Task: estimate the r2SCAN meta-GGA result for HO₂Rh (Pmn2₁).
Answer: conduction-band density-of-states effective mass 3.2 m_e, effective DOS N_c (T = 300 K) 1.4e+20 cm^-3, energy of the next conduction band above the lowest one 0.14 eV, effective hole mass 2.5 m_e, hole DOS effective mass 8.3 m_e and valence-band effective DOS at 300 K 6e+20 cm^-3

Task: estimate the r2SCAN meta-GGA result for Ag₂F₆Sn (P2₁/c).
Answer: Ag 4d PDOS per atom integrated over occupied states 10, occupied Ag 4d band center relative to the valence band maximum -0.65 eV, Sn 5s PDOS per atom integrated over occupied states 0.5, occupied Sn 5s band center relative to the valence band maximum -7.72 eV, Sn 5p PDOS per atom integrated over occupied states 0.7 and occupied Sn 5p band center relative to the valence band maximum -5.48 eV

Task: estimate the r2SCAN meta-GGA result for AsMgPdPt₄ (P4/mmm).
Answer: average atomic basin volume of magnesium from Bader analysis 5.1 Å^3, average atomic basin volume of palladium from Bader analysis 16.8 Å^3, average atomic basin volume of platinum from Bader analysis 19.1 Å^3 and average atomic basin volume of arsenic from Bader analysis 12.5 Å^3

Q: What does r2SCAN meta-GGA give for CoIr₅W₂ (Amm2)?
A: The average QTAIM charge of W is 1.27 e, the average QTAIM charge of Co is 0.28 e and the average QTAIM charge of Ir is -0.56 e.

Task: estimate the r2SCAN meta-GGA result for B₆BrNa₃O₁₀ (Pnma).
Answer: average atomic basin volume of sodium from Bader analysis 9.4 Å^3, average atomic basin volume of boron from Bader analysis 1.4 Å^3, average atomic basin volume of oxygen from Bader analysis 15.4 Å^3 and average atomic basin volume of bromine from Bader analysis 46.3 Å^3

Task: estimate the r²SCAN+U shifted to the HSE06 gap result for F₆KRb₂U (P2₁/c).
Answer: long-wavelength refractive index 1.47, electronic dielectric constant 2.18, refractive index at 589 nm 1.49, zero-frequency electronic birefringence Δn(0) 0.005, optical anisotropy Δn (589 nm) 0.005 and threshold energy for direct absorption of 1 per micrometer 3.50 eV

Q: What does r2SCAN meta-GGA give for MnS₂Sn (R3̄m) (remark: metallic, and in good metals electrons carry most of the heat)?
A: The bulk-to-shear modulus ratio is 3.42, the longitudinal acoustic velocity is 4.28 km/s, the transverse speed of sound is 1.96 km/s, the average speed of sound is 2.21 km/s, the T_Debye is 237 K and the lower limit of lattice thermal conductivity is 0.59 W/(m·K).

Task: estimate the r²SCAN+rVV10 result for Ag₃SbSe₄ (I4̄2m).
Answer: electronic density of states at the Fermi level N(E_F) 0.004 per eV per atom

Q: What does r2SCAN meta-GGA give for PdSc₂Zn₁₆ (R3m)?
A: The Drude plasma energy ħΩ_p is 3.59 eV, the root-mean-square Fermi velocity is 4.55 ×10⁵ m/s, the ρλ is 18.9 ×10⁻¹⁶ Ω m², the ω_p,min is 3.36 eV, the largest principal plasma frequency is 4.01 eV and the best-axis ρλ is 15.3 ×10⁻¹⁶ Ω m².

Q: What does r²SCAN+rVV10 give for C₁₁H₁₃NO₂ (C2)?
A: The formation energy is -0.18 eV/atom.

Q: What does r²SCAN+rVV10 give for C2H6CdCl2N10 (P21/c)?
A: The electric field gradient V_zz at Cd is -3.59 ×10²¹ V/m², the asymmetry parameter η of the Cd EFG tensor is 0.30, the electric field gradient V_zz at C is -1.53 ×10²¹ V/m², the asymmetry parameter η of the C EFG tensor is 0.88, the electric field gradient V_zz at Cl is -5.50 ×10²¹ V/m² and the asymmetry parameter η of the Cl EFG tensor is 0.18.

Task: estimate the r2SCAN meta-GGA result for F₁₂Fr₂RaZn₃ (R3̄m).
Answer: volume per atom 17.0 A^3/atom

Q: What does r2SCAN meta-GGA give for BrNZn₂ (Pna2₁)?
A: The abs(C_Q) for Br is 64.2 MHz and the position of the highest-frequency peak in the bromine NQR spectrum is 36.6 MHz.

Q: What does r2SCAN meta-GGA give for Pd₃Sc₂Sn₂ (R3m)?
A: The dip position in the reflection spectrum is 480 nm and the R_min at the reflectivity dip is 37 %.

Task: estimate the r2SCAN meta-GGA result for As₄HfNi₃PdZr₂ (Pm).
Answer: elastic shear modulus 66.3 GPa, modulus of elasticity in tension 172 GPa, Poisson ratio (ν) 0.30, volumetric mass density 8.64 g cm⁻³, B 142 GPa and A_U 0.14

Q: What does r²SCAN+rVV10 give for CsI₆In₂Sc (R3)?
A: The energy above the hull (EAH) is 89 meV/atom, the cohesive energy E_c is 2.98 eV/atom, the volumetric mass density is 4.28 g cm⁻³ and the energy of formation including the spin-orbit interaction is -1.058 eV/atom.